formula  space group  case  theory  remark  computed gap between filled and empty levels [eV]
indium iron selenide In$_7$FeSe$_8$  Pm, no. 6  intermediate pair configuration  LDA  doubtful: the moment doesn't fit the electron count, so bands are partly filled on this k-mesh  0.000